DFT results

Q: What does r²SCAN give for MoTiSi4 in No. 12?
A: The average distance from the Ti site to its 10 nearest neighbors is 2.650 Å.

Task: estimate the r²SCAN result for Ti5Te in No. 12.
Answer: average distance from the Ti site to its 10 nearest neighbors 2.889 Å